r²SCAN+rVV10 predicts that tetrakis(dimethylamido)hafnium adsorbed on a full inhibitor layer of phenylphosphonic acid (bound by PhPO3H2 → PC6H6O3* + ½ H2; 2.0 per nm²), less one molecule per cell, on bare W(110) (1.48 nm² cell) has a shortest distance from the molecule's Hf to the surface's W of 3.29 Å, a shortest distance from the molecule's N to the surface's W of 2.25 Å, a height of the precursor's Hf above the undisturbed layer's top heavy atom of -1.2 Å and a net Bader charge of the adsorbed molecule of -0.13 e.